Ru3Ir7 (C2/m), (310) surface
functional: r²SCAN
E_surf: 2.99 J/m²

orthorhombic Ba3ZnO4 (#62), (101) facet
functional: r²SCAN
E_surf: 0.63 J/m²

defect chalcopyrite HgGa2Se4 (I-4), (100) surface
functional: r²SCAN+rVV10
E_surf: 0.55 J/m²

orthorhombic Ag2O3 (#43), (311) facet
functional: r²SCAN
remark: may be polar
E_surf: 0.95 J/m²